Computed values

a-SiO2 (4.1 OH/nm²), MoO2Cl2 adsorbed on a full inhibitor layer of bis(dimethylamino)dimethylsilane (bound by SiMe2(NMe2)2 + H* → SiC4H12N* + C2H7N; 2.1 per nm²), 1.45 nm² cell, gas at 10 Pa / transition-state theory on r2SCAN+rVV10 (remark: not checked against measurements; one patch of a glass that a learned potential made; the slab has a lower form; with estimated vibrations) / log10 of the fractional coverage of physisorbed or chemisorbed intact molecules in equilibrium with the gas at 400 °C, not counting reactions: -7.0
amorphous Si3N4 with 4.3 NH2 and 4.3 NH per nm², tetrakis(dimethylamido)hafnium adsorbed on a full inhibitor layer of dichlorodimethylsilane (bound by SiMe2Cl2 + H* → SiC2H6Cl* + HCl; 2.6 per nm²), 1.16 nm² cell, gas at 10 Pa / transition-state theory on HSE06-D3(BJ)//r2SCAN+rVV10 (remark: not checked against measurements; one patch of a glass that a learned potential made; the slab has a lower form; with estimated vibrations) / log10 of the fractional coverage of physisorbed or chemisorbed intact molecules in equilibrium with the gas at 250 °C, not counting reactions: -8.2
amorphous Al2O3 with 7.2 OH per nm², Mo(CO)6 adsorbed on a full inhibitor layer of ethanol (bound by EtOH + OH* → C2H5O* + H2O; 5.4 per nm²), less one molecule per cell,, 1.11 nm² cell, gas at 10 Pa / transition-state theory on r2SCAN+rVV10 (remark: not checked against measurements; one patch of a glass that a learned potential made; the slab has a lower form; with estimated vibrations) / log10 of the fractional coverage of physisorbed or chemisorbed intact molecules in equilibrium with the gas at 250 °C, not counting reactions: -6.9
amorphous HfO2 with 6.7 OH per nm², HfCl4 adsorbed on a full inhibitor layer of benzenethiol (bound by PhSH + OH* → C6H5S* + H2O; 4.2 per nm²), 1.19 nm² cell, gas at 10 Pa / transition-state theory on optB88-vdW//r2SCAN+rVV10 (remark: not checked against measurements; one patch of a glass that a learned potential made; with estimated vibrations) / log10 of the fractional coverage of physisorbed or chemisorbed intact molecules in equilibrium with the gas at 250 °C, not counting reactions: -9.6
bare W(110) slab, tetrakis(dimethylamido)hafnium adsorbed on a full inhibitor layer of 1,2,4-triazole (bound by triazole → C2H3N3*; 2.7 per nm²), less one molecule per cell,, 1.48 nm² cell, gas at 10 Pa / transition-state theory on r2SCAN+rVV10 (remark: not checked against measurements; with estimated vibrations) / log10 of the fractional coverage of physisorbed or chemisorbed intact molecules in equilibrium with the gas at 250 °C, not counting reactions: 0.0
bare Ru(0001) slab, (1,3-cyclohexadiene)(p-cymene)ruthenium adsorbed on a full inhibitor layer of acetic acid (bound by AcOH → C2H3O2* + ½ H2; 7.6 per nm²), less one molecule per cell,, 1.57 nm² cell, gas at 10 Pa / transition-state theory on optB88-vdW//r2SCAN+rVV10 (remark: not checked against measurements; with estimated vibrations) / log10 of the fractional coverage of physisorbed or chemisorbed intact molecules in equilibrium with the gas at 250 °C, not counting reactions: -8.9
bare Cu(111) slab, RuO4 adsorbed on a full inhibitor layer of aniline (bound by aniline → C6H6N* + ½ H2; 5.4 per nm²), less one molecule per cell,, 1.48 nm² cell, gas at 10 Pa / transition-state theory on rev-vdW-DF2//r2SCAN+rVV10 (remark: not checked against measurements; it binds more strongly between the inhibitors; the adsorbed precursor is ionized, so this holds only at about one per cell; with estimated vibrations) / log10 of the fractional coverage of physisorbed or chemisorbed intact molecules in equilibrium with the gas at 250 °C, not counting reactions: -7.1
bare Mo(110), dicarbonyl(methylcyclopentadienyl)(nitrosyl)molybdenum adsorbed on a full inhibitor layer of acetic acid (bound by AcOH → C2H3O* + O* + ½ H2; 3.9 per nm²), 1.54 nm² cell, gas at 10 Pa / transition-state theory on rev-vdW-DF2//r2SCAN+rVV10 (remark: not checked against measurements; with estimated vibrations) / log10 of the fractional coverage of physisorbed or chemisorbed intact molecules in equilibrium with the gas at 250 °C, not counting reactions: -8.7
monoclinic ZrO2(-111), hydroxylated (4.5 bridging OH per nm²), bis(ethylcyclopentadienyl)ruthenium adsorbed on a full inhibitor layer of ethanol (bound by EtOH + OH* → C2H5O* + H2O; 4.5 per nm²), less one molecule per cell,, 1.33 nm² cell, gas at 10 Pa / transition-state theory on optB88-vdW//r2SCAN+rVV10 (remark: not checked against measurements; with estimated vibrations) / log10 of the fractional coverage of physisorbed or chemisorbed intact molecules in equilibrium with the gas at 250 °C, not counting reactions: -5.1
pristine TiN(100), WCl5 adsorbed on a full inhibitor layer of butanethiol (bound by BuSH → C4H9S* + ½ H2; 5.6 per nm²), less one molecule per cell,, 1.78 nm² cell, gas at 10 Pa / transition-state theory on optB88-vdW//r2SCAN+rVV10 (remark: not checked against measurements; its electronic state is in doubt; the reference layer relaxed to a lower form; with estimated vibrations) / log10 of the fractional coverage of physisorbed or chemisorbed intact molecules in equilibrium with the gas at 400 °C, not counting reactions: -7.0
Si(100)-(2×1) with two H per dimer, one on each dimer atom, bis(ethylcyclopentadienyl)ruthenium adsorbed on a full inhibitor layer of butylphosphonic acid (bound by BuPO3H2 + H* → PC4H10O3* + H2; 5.1 per nm²), less one molecule per cell,, 1.18 nm² cell, gas at 10 Pa / transition-state theory on optB88-vdW//r2SCAN+rVV10 (remark: not checked against measurements; with estimated vibrations) / log10 of the fractional coverage of physisorbed or chemisorbed intact molecules in equilibrium with the gas at 250 °C, not counting reactions: -5.4